formula  space group  case  functional  result
diamond cubic Si  Fd-3m  interstitial Fe, charge +1, spin 3/2, about C3v symmetry, nucleus: Fe with 10 Si at 2.42 to 2.80 Å, part of the defect and with the most spin  DD-PBE0 on HSE06 geometries  Voronoi atomic spin population ρ 2.517 electrons
low quartz (SiO2)  -  complex formed by Mg at the Si position and N at the O position, charge 0, spin 1/2, about C1 symmetry, nucleus: Si with 4 O at 1.60 to 1.71 Å, 2.87 Å from the atom with the most spin  r²SCAN on HSE06 geometries  Voronoi atomic spin population ρ 0.007 electrons
4H-SiC  P63mc, hexagonal  Fe at the Si position, 4H polytype, charge -1, spin 5/2, on the hexagonal site of Si, about C3v symmetry, nucleus: Fe with 4 C at 2.00 to 2.01 Å, part of the defect and with the most spin  DD-PBE0 on HSE06 geometries  Voronoi atomic spin population ρ 3.825 electrons
monoclinic HfO2  P21/c  Ru on Hf's site, charge -1, spin 1/2, about C1 symmetry, nucleus: Hf with 7 O at 2.04 to 2.25 Å, 3.32 Å from the atom with the most spin  r²SCAN on HSE06 geometries  Voronoi atomic spin population ρ 0.001 electrons
beta-Si3N4  -  complex formed by C at the Si position and O at the N position, charge -2, spin 1/2, on the N site with 3 Si at a mean 1.74 Å, about C1 symmetry, nucleus: Si with 4 N at 1.74 to 1.76 Å, 2.92 Å from the atom with the most spin  HSE06  Voronoi atomic spin population ρ 0.018 electrons; s-projected spin magnetization within the atom's PAW sphere 0.004 electrons; PAW-sphere p spin population of the atom 0.006 electrons; integrated d spin density inside the atomic PAW sphere 0.003 electrons